Calculated properties

Within HSE06 + one-dimensional multiphonon theory, a Sn–H defect pair (Sn_Hf–H_i) in m-HfO2 (total spin moment of 0 μB in the -1 charge state and 1 μB in the -2 charge state, with a metastable structure in the -1 charge state) (remark: one charge is never the lowest (negative U); the pair isn't bound at some charges; from an extrapolated curve; such values missed their lab check badly, and real capture can be far faster) is found to have a direct non-radiative multiphonon capture cross-section for electrons at 300 K, defect initially in charge state -1 of 1.4e-16 cm², a direct non-radiative multiphonon capture cross-section for electrons at 150 K, defect initially in charge state -1 of 3.2e-17 cm², a direct non-radiative multiphonon capture cross-section for electrons at 450 K, defect initially in charge state -1 of 2.7e-16 cm², a Cn (300 K, direct multiphonon capture, defect charge q = -1 before capture) of 1.3e-09 cm³/s and an activation energy of the electron capture cross-section near 300 K, charge state -1 of 0.05 eV. Sn on Si's site next to interstitial Ni in diamond cubic Si in Fd-3m (net spin 1 μB at charge +1 and 0 μB at charge 0) was studied in HISS + one-dimensional multiphonon theory with HSE06 coupling (remark: the pair isn't bound at some charges; such values missed their lab check badly, and real capture can be far faster), where its direct multiphonon hole capture cross-section at 300 K, charge state 0 equals 7.5e-17 cm². A complex of vanadium on the Si site and the H interstitial in 4H-SiC in P63mc (hexagonal Si site, spin moment 2 μB in charge state 0 and 1 μB in charge state -1, metastable in charge state 0) was studied in HISS + one-dimensional multiphonon theory with HSE06 coupling (remark: a lower electronic state was found; one vibration describes it poorly; such values missed their lab check badly, and real capture can be far faster), where its direct non-radiative multiphonon capture cross-section for electrons at 300 K, defect initially in charge state 0 equals 1.7e-14 cm².